DFT results

HSE06 predicts that interstitial hydrogen near the 4H-SiC(11-20)/SiO2 interface (2.2 Å into the amorphous SiO2 from interface 1, bonded to 1 O at charge +1, bonded to 1 O at charge -1) (remark: one site in one model; includes a wider rearrangement of the stack; the defect moves or rebonds away from this site; the H stays a proton, with its electrons on the stack's own atoms; its depth differs with its charge; this method missed its lab check) has a (+1/-1) charge transition level above the VBM of 4H-SiC of 2.92 eV, a +1/-1 defect level measured down from the conduction-band bottom of 4H-SiC of 0.22 eV, a (+1/-1) charge transition level above the a-SiO2 VBM of 5.28 eV and a thermodynamic transition level (+1/-1), energy below the conduction band minimum of amorphous SiO2 of 2.20 eV.